Simulation summary

optB88-vdW//r²SCAN+rVV10 run on Ru (0001), bare, reaction Ru(tmm)(CO)3 → C7H5O3Ru* + H* (by C-H scission; Ru(tmm)(CO)3 = tricarbonyl(trimethylenemethane)ruthenium) at a full inhibitor layer of pivalic acid (bound by tBuCOOH → C5H9O2* + ½ H2; 3.8 per nm²), 1.57 nm² surface unit cell (remark: not checked against measurements; the inhibitors move aside, over an unknown barrier) finished: ΔE_rxn (separated reactants → adsorbed products) = 0.32 eV
rev-vdW-DF2 run on surface reaction MoHOF3* + H* ⟶ MoOF3* + H2* on the Mo(110) slab (remark: this method puts whole depositions too far uphill) finished: energy of reaction with all species adsorbed separately = 0.34 eV